formula; system; method; remark; ΔE_uptake of the ligand [eV]
bare rutile TiO2(110); reaction Ti* + Hdmae(g) → Ti(dmae)* + H* (on O) (dmae = 2-dimethylaminoethoxide) at a top Ti atom (originally bonded to 5 O), 1.15 nm² cell; ωB97M-V//r2SCAN+rVV10; "not checked against measurements; sensitive to the slab's thickness"; -2.40
(110) CuCl surface; reaction Cu(NMe3)* + NMe3(g) → Cu(NMe3)2* at a top Cu atom (originally bonded to 3 Cl), in-plane supercell area: 1.60 nm2; r2SCAN+rVV10; "not checked against measurements; the whole slab distorted, so it may not be the real surface"; -0.72
MgF2(110); reaction Mg* + F* + Zn(C2H5)2(g) → Mg(C2H5)* + ZnF(C2H5)(g) at a top Mg atom (originally bonded to 5 F), 1.58 nm² cell; HSE06-D3(BJ)//r2SCAN+rVV10; not checked against measurements; 2.26
fluorine-passivated α-Al₂O₃(0001) with 15.3 fluorine atoms per nm²; reaction Al(acnac)2* + F* + Hacnac(g) → Al(acnac)3* + HF(g) (acnac = 4-iminopent-2-en-2-olate) at a top Al atom (originally bonded to 3 O and 3 F), in-plane supercell area: 1.37 nm2; r2SCAN+rVV10; "not checked against measurements; a state may be metastable; crowded by its periodic images"; 0.92
clean (010) facet of β-Ga₂O₃; reaction Ga(SCH3)2* + CH3SH(g) → Ga(SCH3)3* + H* (on O) at a top Ga atom (originally bonded to 3 O), in-plane supercell area: 1.37 nm2; HSE06-D3(BJ)//r2SCAN+rVV10; "not checked against measurements; a state may be metastable; the surface is metastable, as it has a lower form"; -1.44
δ-ZnCl2(100); reaction ZnI* + Cl* + HI(g) → ZnI2* + HCl(g) at a top Zn atom (originally bonded to 4 Cl), 1.82 nm² cell; HSE06-D3(BJ)//r2SCAN+rVV10; not checked against measurements; -0.30
bare bixbyite Y2O3(111); reaction YCl3(N2H4)* + N2H4(g) → YCl3(N2H4)2* at a top Y atom (originally bonded to 5 O), 1.94 nm² cell; RPBE//r2SCAN+rVV10; "not checked against measurements; a state may be metastable"; -0.53
GaF₃(011̄2) with an extra GaF₃ formula unit; reaction Ga(OCH3)* + F* + Si(CH3)3(OCH3)(g) → Ga(OCH3)2* + SiF(CH3)3(g) at the added Ga atom (originally bonded to 6 F), in-plane supercell area: 2.01 nm2; HSE06-D3(BJ)//r2SCAN+rVV10; "not checked against measurements; a state may be metastable"; -0.73
(101̄0) LaCl₃ surface; reaction La(OH)* + Cl* + H2O(g) → La(OH)2* + HCl(g) at a top La atom (originally bonded to 8 Cl), in-plane supercell area: 1.96 nm2; r2SCAN+rVV10; not checked against measurements; 0.27
ZnF₂(110) with an extra ZnF₂ formula unit; reaction Zn* + F* + H(Me2amd)(g) → Zn(Me2amd)* + HF(g) (Me2amd = N,N'-dimethylacetamidinate) at the added Zn atom (originally bonded to 5 F), in-plane supercell area: 1.65 nm2; RPBE//r2SCAN+rVV10; not checked against measurements; 0.65
m-HfO₂(1̄11) fluorinated to 18.3 F per nm²; "reaction Hf(CF3COO)2* + F* + CF3COOH(g) → Hf(CF3COO)3* + HF(g) at a top Hf atom (originally bonded to 6 F; already out on the surface, 6.3 Å from its lattice site), restructured surface, 1.31 nm² supercell"; HSE06-D3(BJ)//r2SCAN+rVV10; "not checked against measurements; includes a rearrangement of the surface; the surface has many rebuilt forms, and lower ones may exist; the surface is metastable, as it has a lower form"; -0.25
fluorine-terminated rutile SnO₂(110) at 9.3 F nm⁻²; reaction Sn(C2H5)* + F* + C2H6(g) → Sn(C2H5)2* + HF(g) at a top Sn atom (originally bonded to 5 O and 1 F), in-plane supercell area: 1.29 nm2; HSE06-D3(BJ)//r2SCAN+rVV10; "not checked against measurements; a state may be metastable; sensitive to the slab's thickness"; 3.23